Calculated properties

[HSE06] HfZr3Zn8 in P3m1, neutral Zn vacancy (site 1 of 4), 36-atom cell: DOS within ~0.4 eV of EF = 0.755 states/eV per atom
[r²SCAN+D3(BJ)-ATM] Zr2Ti3NbN6 in Pmm2, neutral Zr vacancy (site 2 of 2), 48-atom cell, from the pure elements: formation energy = 3.32 eV
[PBEsol] L12 Fe3Ge(111) surface, 4.2 Å film: work function φ = 4.83 eV
[HSEsol] Ge1 Si1 Ta1 in P3112: bulk modulus K = 194 GPa